According to DFT (PBEsol), Co2MoSi3 (R3m) has a formation energy of -0.48 eV per atom. According to PET-OMat-S (machine-learned potential), tetragonal Sr$_{4}$Ru$_{2}$CoNiSi$_{4}$ (I$\bar{4}$2m) has a formation energy of -0.53 eV per atom. According to r²SCAN+rVV10, orthorhombic Mn$_{2}$HfWO$_{8}$ (Cmmm) (remark: not the ground state) has a formation energy of -2.59 eV per atom. According to WC, orthorhombic CuSbSF$_{2}$ (Cmcm) (remark: doubtful: it includes the strain energy of another functional's geometry) has a formation energy of -1.18 eV per atom.